Simulation summary

trigonal CaAu₂AgZn₂ in P3̄m1, #164, Hg atom occupying a Zn lattice site (Hg_Zn), 1 of 12 replaced by DFT-r2SCAN => DOS near EF (about ±0.4 eV) 0.346 states/eV per atom
TaSi2 in P3112, Co substituting for Ta, 1 in 9 by r2SCAN+rVV10 => DOS near EF (about ±0.4 eV) 0.300 states/eV per atom
hexagonal Ni₅Si₃ in P6₃/mcm, #193, Al atom occupying a Ni lattice site (Al_Ni) (8-fold site), 1 of 20 replaced by DFT-HSE06 => DOS near EF (about ±0.4 eV) 0.210 states/eV per atom
tetragonal HfPt₂Ni in P4/mmm, #123, Ta atom occupying a Hf lattice site (Ta_Hf), 1 of 8 replaced by r2SCAN+rVV10 => DOS near EF (about ±0.4 eV) 0.444 states/eV per atom
tetragonal CaCuPtGe₂ in I4̄m2, #119, neutral Pt-on-Ge antisite (Pt_Ge), 25-atom simulation cell by r2SCAN+SOC => DOS near EF (about ±0.4 eV) 0.414 states/eV per atom
triclinic Hf₂Nb₂C₃ in P1̄, #2 by DFT-r2SCAN => DOS near EF (about ±0.4 eV) 0.307 states/eV per atom
Pt2Ni3CuAl6 in Cm, Co substituting for Pt (next to 8 Al, 1 Cu, 4 Ni and 1 Pt), 1 in 6 by DFT-r2SCAN => DOS near EF (about ±0.4 eV) 0.339 states/eV per atom
tetragonal Y₂AuAg₃ in P4mm, #99 by OFR2 => DOS near EF (about ±0.4 eV) 0.366 states/eV per atom
tetragonal V₄Pt₅Pd in P4/mmm, #123 by DFT (LDA) => DOS near EF (about ±0.4 eV) 0.778 states/eV per atom
rock-salt HfN in Fm-3m, Li substituting for Hf, 6.25% Li by DFT-r2SCAN => DOS near EF (about ±0.4 eV) 0.276 states/eV per atom
monoclinic Ba₃Rh₇B₂ in C2/m, #12, neutral Rh monovacancy (V_Rh) (6-fold site), 36-atom simulation cell by HISS => DOS near EF (about ±0.4 eV) 0.415 states/eV per atom
tetragonal HfIrGa₅ in P4/mmm, #123, Ge atom occupying a Ga lattice site (Ge_Ga) (12-fold site), 20% Ge doping by DFT-r2SCAN => DOS near EF (about ±0.4 eV) 0.328 states/eV per atom